Computed values

Task: estimate the DFT-r2SCAN result for Sr16Al24AsO48Se3 (F-43m).
Answer: formation energy -3.20 eV per atom

Q: What does DFT-HSE06 give for Ag2HgSnTe2S2 (C2)?
A: The theoretical least direct gap is 0.83 eV.

Task: estimate the DFT-r2SCAN result for Mg2HfIn3 (P4/mmm).
Answer: shear modulus 22 GPa and Young's modulus 60 GPa

Q: What does DFT-r2SCAN give for Zr5Co4Ni (C2/m) (elements: metals)?
A: The energy of the cheapest swap of two unlike atoms is 0.13 eV.

Task: estimate the r2SCANh result for LuAg40Sb7S32 (Cm).
Answer: theoretical band gap 1.48 eV

Measurements on SrCdGeS4 (Ama2) find a density of 3.908 g/cm³ (orthorhombic, calculated from lattice parameters).
Task: estimate the DFT-r2SCAN result for SrCdGeS4 (Ama2).
Answer: density 3.83 g/cm³, energy above competing phases -31 meV/atom and cohesive energy 3.80 eV/atom

Task: estimate the DFT-r2SCAN result for MoRh3 (Pm-3m).
Answer: magnetic moment 0.00 μB per atom

Task: estimate the DFT-r2SCAN result for the (112) facet of Sc4Hf3O12 (P-1).
Answer: surface energy 1.02 J/m²

Q: What does DFT-r2SCAN give for the (100) facet of CaThMn4Ge4 (Cmmm)?
A: The work function is 2.88 eV.

Q: What does DFT-r2SCAN give for the (021) facet of HoAu3 (Pmmn)?
A: The work function is 4.14 eV.

Q: What does r2SCAN+U give for PbTi2O6 (C2/m)?
A: The magnetic moment is 0.00 μB per atom.

Task: estimate the DFT-r2SCAN result for Y2PdAs2 (P6_3mc).
Answer: density 6.55 g/cm³, energy above competing phases 23 meV/atom, cohesive energy 5.10 eV/atom and states at Fermi level 0.14 per eV per atom

Task: estimate the DFT-r2SCAN result for Ti3WRh2 (P-3m1).
Answer: density 9.88 g/cm³, energy above competing phases 17 meV/atom, cohesive energy 6.08 eV/atom and states at Fermi level 0.25 per eV per atom

Q: What does DFT-HSE06 give for KCa8Mn15Sb16 (Cm)?
A: The theoretical band gap is 0.00 eV.

Q: What does DFT-r2SCAN give for F_i in Sc3TiN4 (Cmmm)?
A: The binding energy of one added F atom is 0.43 eV, the volume that one added F atom takes up is 12.6 Å³ and the change of the cell's net moment with one F atom added is 0.00 μB.

Q: What does r2SCAN+rVV10 give for the (01-18) surface of SrGa2O(BO3)2 (R-3c)?
A: The surface energy is 0.80 J/m².